Simulation summary

a near-interface carbon interstitial in SiO2/4H-SiC(11-20) (0.9 Å into the 4H-SiC from interface 1, bonded to 1 C + 2 Si at charge +2, bonded to 1 C + 3 Si at charge -2) was studied in r2SCAN (remark: one site in one model; one charge is only metastable; a lower state of another sort isn't counted; not converged with the cell's size; the same calculation in HSE06 missed its lab check), where its defect level (-1/-2) above EV of 4H-SiC equals 3.05 eV.